First-principles data

lanthanum oxyselenide (La2O2Se) (P-3m1, No. 164), temperature: 300 | Boltzmann equation in PET-MAD, on a structure that the potential relaxed and DFT didn't | relative coherence contribution to the lattice thermal conductivity at 300 K (BTE, machine-learned potential) 1 % | τ_4ph⁻¹/τ_tot⁻¹ for heat-carrying phonons at T = 300 K (machine-learned potential, Boltzmann equation) 6 % | κ-weighted median phonon MFP (MLIP, BTE, 300 K) 34.7 nm
Nb3YS6 (Cm, No. 8) | r2SCAN | formation enthalpy -1.6 eV per atom
CuSbTe2 (P63mc) | r2SCAN with spin-orbit coupling | Rashba parameter at the conduction band minimum (r2SCAN) 2.35 eV Å | fraction of the CBM spin texture along a single axis (r2SCAN) 50 % | overall single-axis fraction of the CBM spin texture (r2SCAN) 50 % | r2SCAN VBM valley splitting 0.000 meV
Nb9CsS18 (P-6m2, No. 187) | r2SCAN | atomic volume 29 A^3/atom
InGa2Se3 (Cm) | r2SCAN+rVV10 | atomic volume 26 A^3/atom
NiSi4P3 (Pmn21, No. 31) | r2SCAN | formation enthalpy -0.2 eV per atom
NaTa2O5 (Cmmm) | r2SCAN+rVV10 | smallest principal value of ħω_p 2.82 eV | integrated solar absorptance A_sol of an optically flat surface 56 % | plasmonic quality factor −ε1/ε2 at 633 nm 0.00 | reflectance at 633 nm 38 %
Tc2Ti2Zr (I4/mmm, No. 139) | anisotropic Eliashberg theory in r2SCAN | superconducting transition temperature from anisotropic Eliashberg theory with the r2SCAN functional 2.9 K
SiIBr3 (R3m, No. 160) | rev-vdW-DF2 | crystal density 3.49 g/cm3 | ΔE vs. competing phases 33 meV/atom
NbTaN2Cl2 (Pmmn, No. 59) | r2SCAN+rVV10 | spectral width of the transparent region above the lowest plasmon frequency 0.62 eV | hyperbolic bandwidth 2.45 eV | CIELAB chroma C*ab 17 | L* 73 | red–green coordinate a* -7 | CIELAB b* 16
Y3Ge3Br2 (C2/m, No. 12) | r2SCAN+rVV10 | crystal density 5.67 g/cm3 | ΔE vs. competing phases 39 meV/atom | cohesive energy 4.81 eV per atom | density of states at the Fermi energy 0.27 per eV per atom
NbRbBr2Cl4 (P-1, No. 2) | PBEsol | crystal density 3.38 g/cm3
Li4BN2Cl (P4/mmm, No. 123) | r2SCAN | atomic volume 13 A^3/atom
ZnPtAs (F-43m, No. 216) | r2SCAN | net magnetic moment μ 0.0 μ_B/atom
SnMgNa2Te4 (I-4, No. 82) | r2SCAN+rVV10 | formation enthalpy -0.7 eV per atom
Li5BiO5 (P-1) | DD-r2SCANH with spin-orbit coupling | calculated E_gap 4.5 eV